Simulation summary

PBE gives ordered PbS0.5Te0.25Se0.25 in Pm (remark: doubtful: it includes the strain energy of another functional's geometry) a formation enthalpy of -0.5 eV atom⁻¹. HSEsol predicts that Lu2HfSiO7 in Cm has a calculated minimum direct energy gap of 6.150 eV. RPBE gives CuTi in Pm-3m (with the lattice vectors of CuZr) (remark: doubtful) a density of states within about 0.2 eV of the Fermi energy of 0.867 states/eV per atom and a spin polarization ratio near the Fermi energy of 6.08 %. PBEsol gives HfNbN2 in P-6m2 (remark: without LO-TO splitting) a maximum zone-center phonon frequency (no LO-TO splitting) of 612 cm⁻¹.